Simulation summary

Crystal  Symmetry  System  Theory  Average volume per atom [Å³ per atom]
tetragonal Li₅HCl₄  I4/mmm  uniaxially strained by +2% along [110]  GGA-PBEsol  15